OH-terminated amorphous HfO2 (6.7 OH nm⁻²), reaction O-H* + Zr(NMe2)4 → O-Zr(NMe2)3* + HNMe2 (Zr(NMe2)4 = tetrakis(dimethylamido)zirconium), cell footprint 1.19 nm² by HSE06-D3(BJ)//r²SCAN+rVV10 (remark: not checked against measurements; one patch of a glass that a learned potential made) -> energy of the adsorbed products relative to the separated reactants -2.20 eV, ΔE, separated reactants → separated products -1.09 eV, reaction energy between isolated reactants and isolated products, surface annealed -2.24 eV, desorption energy E_des of the gas-phase product 1.12 eV
the reaction Ti(CH3CH(CH3)O)3(CH3C(CH3)O)* → Ti(CH3CH(CH3)O)3* + CH3C(CH3)O* on Si-terminated C54-TiSi2(111) by r²SCAN+rVV10//rev-vdW-DF2 (remark: this method puts whole depositions too far uphill) -> energy of reaction with all species adsorbed separately -0.20 eV
bare Ru(0001), reaction [C2H3O2]* + HfI4 → I* + [C2H3O2]HfI3* at a full inhibitor layer of acetic acid (bound by AcOH → C2H3O2* + ½ H2; 7.6 per nm²), less one molecule per cell,, 1.57 nm² cell by optB88-vdW//r²SCAN+rVV10 (remark: not checked against measurements) -> energy of the adsorbed products relative to the separated reactants -1.82 eV
surface step NiCl2* + H* ⟶ NiCl* + HCl* on NiSi2(111) terminated by Si by rev-vdW-DF2 (remark: this method puts whole depositions too far uphill) -> energy of reaction with all species adsorbed separately 0.49 eV
SiCl2N(CH3)2* → SiClN(CH3)2* + Cl* step on the Si-terminated IrSi(011) slab (axes b < a < c) by r²SCAN+rVV10//rev-vdW-DF2 (remark: not checked against measurements) -> energy of reaction with all species adsorbed separately -0.55 eV
transfer of one H atom from adsorbed cyclo[CH2CH2CH2CH2CH] to the surface, giving cyclo[CH2CH2CH2CHCH]*, on the silicon-terminated (10-12) facet of TaSi2 by rev-vdW-DF2 (remark: not checked against measurements) -> energy of reaction with all species adsorbed separately 0.25 eV
β-Si3N4(0001) surface with 6.0 NH2/nm² and 6.0 NH/nm², reaction N-H* + N-HfCl3* → (N)2HfCl2* + HCl (later ligand exchange; following N-H* + HfCl4 → N-HfCl3* + HCl; the grafted Hf is bonded to one N and three NH2 of the surface), cell cross-section 1.50 nm² parallel to the surface by HSE06-D3(BJ)//r²SCAN+rVV10 (remark: not checked against measurements) -> ΔE_rxn (separated products) 1.57 eV, E_rxn, adsorbed final state, no desorption 1.14 eV, desorption energy E_des (gaseous product) 0.43 eV
*BBB → *B2 + *B on RuAl(100) (Al-terminated) by RPBE//rev-vdW-DF2 (remark: not checked against measurements) -> energy of reaction with all species adsorbed separately 1.81 eV